{"compound": "am-Al2O3 with a surface F concentration of 7.2 at./nm²", "system": "F atom (bonded to Al of the surface) of reacted SiF4 (split into F3Si (on Al, F and O) and F (on Al)), coverage 0.90 per nm²", "method": "r2SCAN+rVV10", "remark": "one small patch, and a learned potential made the glass; the surface is metastable, as it has a lower form; other products may be lower", "distance from adsorbate F to the bonded surface Al atom [Å]": 1.64, "z coordinate relative to the highest non-hydrogen atom of the slab without adsorbate [Å]": 0.9}
{"compound": "AlN(0001) surface with 3/4 of the topmost Al atoms terminated by NH2 and the remaining 1/4 by NH3", "system": "F atom (bonded to Al of the surface; accepting 2 H bonds from N) of reacted HF (split into F (on Al) and H (on N)), coverage 1.00 per nm²", "method": "r2SCAN+rVV10", "remark": "the slab has an unscreened polarization field; other products may be lower", "distance from adsorbate F to the bonded surface Al atom [Å]": 1.72, "min. accepted H-bond length (H···A, donor N) [Å]": 2.15, "z coordinate relative to the highest non-hydrogen atom of the slab without adsorbate [Å]": -0.2}